DFT results

According to HSE06 hybrid DFT, monoclinic HoHP$_{4}$O$_{12}$ in P2$_{1}$/c (remark: 4f levels left out) has a computed E$_{g}$^dir of 7.74 eV.

At the r2SCAN+U level, tetragonal BiPuO$_{4}$ in I4$_{1}$/amd shows an intensity reflection coefficient at 450 nm of 19 %, an intensity reflection coefficient at 550 nm of 18 %, an intensity reflection coefficient at 633 nm of 14 % and an intensity reflection coefficient at 650 nm of 14 %.

According to r2SCAN+rVV10, Rb2InNpBr6 in P21/c has a Np–Br nearest-neighbor distance of 2.88 Å, an In–Br nearest-neighbor distance of 3.18 Å and a Rb–Br nearest-neighbor distance of 3.39 Å.

At the r2SCAN meta-GGA level, orthorhombic Sr$_{4}$InSi$_{3}$ in Pmm2 shows an orbital-resolved DOS at E$_{F}$ for Sr 4d (eV⁻¹ per Sr atom) of 0.22, an orbital-resolved DOS at E$_{F}$ for In 5s (eV⁻¹ per In atom) of 0.006, an orbital-resolved DOS at E$_{F}$ for In 5p (eV⁻¹ per In atom) of 0.41 and an orbital-resolved DOS at E$_{F}$ for Si 3p (eV⁻¹ per Si atom) of 0.12.

According to HSE06 hybrid DFT, Bi2O(SO4)2 in P-1 has a computed E$_{g}$^dir of 5.20 eV, a computed band gap in the presence of spin-orbit coupling of 4.34 eV and a computed direct band gap with SOC of 4.34 eV.

At the r2SCAN+U shifted to the HSE06 gap level, orthorhombic Ce$_{3}$BiO$_{4}$Cl$_{4}$ in Pmm2 shows a lowest photon energy with direct absorption coefficient α$_{dir}$ ≥ 1 μm⁻¹ of 3.70 eV, a computed offset of the absorption onset above the band gap of 0.46 eV, a lowest photon energy with direct absorption coefficient α$_{dir}$ ≥ 10 μm⁻¹ of 6.25 eV, a direct contribution to the absorption coefficient at 589 nm of 0.00 per μm and a photovoltaic efficiency limit of a 0.5 μm film from direct optical transitions of 0.6 %.

At the HSE06 hybrid DFT level, K2Te in Fm-3m shows a computed energy band gap of 3.00 eV.

At the r2SCAN meta-GGA level, tetragonal Ti$_{2}$CoZn$_{2}$ in I4/mmm shows a log-log slope of magnetic moment versus volume of 1.72 and a bulk modulus (K) of 119 GPa.

According to r2SCAN meta-GGA, monoclinic TaNbSe$_{3}$ in P2$_{1}$/m has a bare Drude plasma energy of 1.96 eV, an unscreened plasma energy (minimum over polarisation directions) of 1.42 eV, an energy of the lowest-lying plasmon of 21.17 eV, a fraction of incident sunlight absorbed by an opaque specimen of 60 %, a VLT (10 nm film) of 37 % and an energy width ΔE of the hyperbolic window of 0.00 eV.

According to r2SCAN+rVV10, rhombohedral KTmSe$_{2}$ in R-3m has a Tm–Se nearest-neighbor distance of 2.83 Å and a K–Se nearest-neighbor distance of 3.25 Å.

According to r2SCAN meta-GGA, tetragonal TiHg in P4/mmm has an EFG tensor eigenvalue V$_{zz}$ for Ti of 2.10 ×10²¹ V/m², an asymmetry parameter of the electric field gradient at Ti of 0.00, a magnitude of the Ti quadrupole coupling constant of 12.6 MHz and a Ti NQR frequency ν$_{NQR}$ (highest line) of 2.69 MHz.

At the r2SCAN meta-GGA level, orthorhombic ZrTi$_{2}$ in Cmcm shows a formation energy per atom of 0.05 eV/atom.

At the r2SCAN+rVV10 level, monoclinic InSnF$_{3}$ in P2$_{1}$/m shows an EFG tensor eigenvalue V$_{zz}$ for In of 5.97 ×10²¹ V/m², an asymmetry parameter of the electric field gradient at In of 0.20, a magnitude of the In quadrupole coupling constant of 112 MHz, an In NQR frequency ν$_{NQR}$ (highest line) of 18.5 MHz, an EFG tensor eigenvalue V$_{zz}$ for Sn of -24.7 ×10²¹ V/m² and an asymmetry parameter of the electric field gradient at Sn of 0.03.

According to r2SCAN meta-GGA, rhombohedral TiNbC$_{2}$ in R-3m has an elastic constant C$_{11}$ of 567 GPa, an elastic constant C$_{12}$ of 140 GPa, an elastic constant C$_{13}$ of 158 GPa, an elastic constant C$_{33}$ of 538 GPa, an elastic constant C$_{44}$ of 220 GPa and an elastic constant C$_{14}$ of 20.5 GPa.

According to r2SCAN meta-GGA, tetragonal La$_{4}$Ag$_{3}$ in I4/mmm has an atomic volume of 29.7 Å³/atom.

According to r2SCAN meta-GGA, rhombohedral CrZrSe$_{3}$ in R-3 has a chromium site moment of 3.33 Bohr magnetons, a zirconium site moment of 0.30 Bohr magnetons and a selenium site moment of -0.07 Bohr magnetons.

At the r2SCAN meta-GGA level, Ti2Pd3Au2 in C2/m shows a volume-normalized absorption cross section of a small nanosphere in water (400–700 nm) of 10 μm²/μm³ and a volume-normalized absorption cross section of a small nanosphere in water (700–1350 nm) of 4.4 μm²/μm³.

According to r2SCAN meta-GGA, cubic Sr$_{4}$Rh$_{7}$P$_{6}$ in Im-3m has a mean Bader charge on strontium atoms of 1.36 e, a mean Bader charge on rhodium atoms of -0.30 e and a mean Bader charge on phosphorus atoms of -0.56 e.

According to r2SCAN meta-GGA, monoclinic MgZr$_{4}$O$_{9}$ in C2/m has a r²SCAN bandgap excluding SOC of 4.28 eV.

At the r2SCAN+U level, LaMnTeO6 in C2/c shows a 5s-projected electron count per Te site in the occupied bands of 0.7, an occupied Te 5s band center relative to the valence band maximum of -10.26 eV, a 5p-projected electron count per Te site in the occupied bands of 1.2, an occupied Te 5p band center relative to the valence band maximum of -6.48 eV, a 2p-projected electron count per O site in the occupied bands of 5.0 and an occupied O 2p band center relative to the valence band maximum of -3.60 eV.

According to r2SCAN meta-GGA, FrAm(SO4)2 in P-1 has an average QTAIM atomic volume of Fr of 41.7 Å³, an average QTAIM atomic volume of Am of 18.7 Å³, an average QTAIM atomic volume of S of 3.6 Å³ and an average QTAIM atomic volume of O of 17.9 Å³.

According to r2SCAN meta-GGA, monoclinic ZrTa$_{5}$C$_{5}$ in C2/m has an EFG tensor eigenvalue V$_{zz}$ for Zr of 1.75 ×10²¹ V/m², an asymmetry parameter of the electric field gradient at Zr of 0.13, a magnitude of the Zr quadrupole coupling constant of 7.43 MHz and a Zr NQR frequency ν$_{NQR}$ (highest line) of 2.22 MHz.

According to r2SCAN meta-GGA, orthorhombic Ca$_{2}$Zn$_{5}$Ga in Cmcm has an atomic volume of 19.4 Å³/atom.

At the r2SCAN+rVV10 shifted to the HSE06 gap level, monoclinic SrCa$_{2}$I$_{6}$ in C2/m shows a refractive index (589 nm, 38° from c) of 1.94, an index of refraction along b at a wavelength of 589 nm of 1.96 and a n(589 nm) at 48° from the a axis of 1.96.